At the r2SCAN level, Ti3CrN4 (space group C2/m) shows a net magnetization of 0.2 μB/atom.
According to WC, Se substituting for Cl in LaCl3 (space group P-3) (1 in 18) (remark: doubtful: it includes the strain energy of another functional's geometry) has a substitutional energy of 3.1 eV.
According to rev-vdW-DF2, a 2D sheet of MoO₆W (space group Pm) (1L nanosheet) has a directionally averaged hole effective mass (harmonic mean) of 1.201 m_e.
At the r²SCAN+D3(BJ)-ATM level, a sheet of GeSiP2 (space group Cm) (1 layer) shows a ΔHf of 0.0 eV atom⁻¹.
According to HSE06, the (112̄0) face of AsIn₂P (space group R3m) (film thickness 10.7 Å) has a valence band maximum below the vacuum level of 5.4 eV.
At the r2SCAN level, the (112̄0) face of CuPt-ordered AsIn₂Sb (film thickness 6.7 Å) shows an E_vac − E_CBM of 4.5 eV.
According to PBEsol, the (112̄0) face of COTi₂ (space group R3̄m) (film thickness 6.0 Å) has a DOS near EF (about ±0.2 eV) of 0.581 states/eV per atom.
At the r2SCAN level, the (112̄0) face of As₂Ga₂InSb (space group P3m1) (film thickness 8.5 Å) (remark: doubtful: the k-points may have missed a band edge, or a crossing of bands) shows an E_vac − E_CBM of 3.8 eV.
According to PBE, a (001)-cut slab of O₂V (roughly 7 Å in thickness, outermost V sites occupied by Nb) has a net magnetization of 0.2 μB/atom.
At the PBEsol level, the (101̄0) face of CoRh (space group P6₃/mmc) (film thickness 9.0 Å) shows a work function φ of 5.0 eV.
At the PBE+D3(BJ) level, a 2D sheet of PdSe₆Ta₂ (space group C2/m) (layer count 2) shows an energy of cleavage of 0.6 J/m².
At the r²SCAN+rVV10 level, a 2D sheet of 3R-MoS₂ (layer count 2) shows a directionally averaged hole effective mass (harmonic mean) of 0.932 m_e.